Simulation summary

[r²SCAN] Sc₇Ti (space group No. 187): calculated band gap = 0.00 eV